Crystal; Space group; Case; Theory; Longest distance from Ba to its first shell of neighbours [Å]; Mean transverse strain [%]
BaSrHfTiO6; Cm, no. 8; -1% uniaxial strain along [001]; DFT-r2SCAN; 2.869; 0.250